Simulation summary

* TiInF₆ (space group R-3m, no. 166): optPBE-vdW net moment 0.00 μB per atom
* TaMnNi₅Rh (space group Pmmm, no. 47): vdW-DF-C09 net moment 0.53 μB per atom
* Ta₂Mn₄FeIr (space group Pm, no. 6): DFT (r2SCAN) (remark: not the ground state) net moment 1.70 μB per atom
* CoCr2Se4 (space group C2/m): PBEsol+SOC net moment 0.98 μB per atom
* MgMnMo₂O₈ (space group P2, no. 3), -0.5% biaxial strain in the (010) plane: PBEsol+U net moment 0.42 μB per atom
* Sc₅MnPd₄ (space group P4/mmm, no. 123), spins alternating (110) planes: PBEsol+SOC net moment 0.00 μB per atom
* MnFe₂Ni₅ (space group Cmmm, no. 65): DFT (LDA) net moment 1.31 μB per atom
* Ni₄SnSiO₈ (space group F-43m, no. 216), spins parallel: DFT (r2SCAN) net moment 0.57 μB per atom
* Mn₅FeCo₆ (space group Cmmm, no. 65): DFT-PBEsol net moment 2.07 μB per atom
* Sc₄TiCd₅ (space group P4/mmm, no. 123), -1% biaxial strain in the (110) plane: DFT (r2SCAN) net moment 0.16 μB per atom
* KCuMnCl6 (space group P312): SCAN+rVV10 net moment 0.58 μB per atom
* MnCr3Pt12 (space group Im-3m): optB88-vdW net moment 0.76 μB per atom
* Nb₃MnSi₂Sn₂ (space group P-6m2, no. 187): hybrid DFT (HSE06) net moment 0.33 μB per atom
* Pt2Fe5Pd (space group Imm2), on the lattice of Mn2Fe5Pd: HISS net moment 1.97 μB per atom
* Ir₃Fe (space group Cmcm, no. 63), -1% biaxial strain in the (001) plane: N12 net moment 0.00 μB per atom
* Co4PtNi (space group Pmm2): BEEF-vdW net moment 1.31 μB per atom
* Pt₂Zr₂MoWS₁₂ (space group C2, no. 5): rev-vdW-DF2 net moment 0.09 μB per atom
* Hf2Ir2Co2GaAl (space group P-4m2), -0.8% biaxial strain in the (001) plane: DFT (r2SCAN) (remark: doubtful) net moment 0.25 μB per atom
* Fe₃Co₂ (space group I4/mmm, no. 139): PBEsol+SOC net moment 2.19 μB per atom
* Ag₂FeSe₂O₆ (space group R-3m, no. 166): DFT (r2SCAN) (remark: not the ground state) net moment 0.36 μB per atom
* Ta₂CrFeRu₂ (space group C2/m, no. 12), +4.5% uniaxial strain along [100]: r2SCAN+SOC (remark: doubtful) net moment 0.49 μB per atom
* Rb₂CoF₄ (space group I4/mmm, no. 139), +2% uniaxial strain along [110]: hybrid DFT (HSE06) net moment 0.43 μB per atom
* Ti₅VAlC₃ (space group R3m, no. 160), -0.5% uniaxial strain along [0001]: DFT-PBEsol net moment 0.00 μB per atom
* MoZrTi₂O₈ (space group P422, no. 89), at 1.5 GPa: rMS-RPBEl net moment 0.17 μB per atom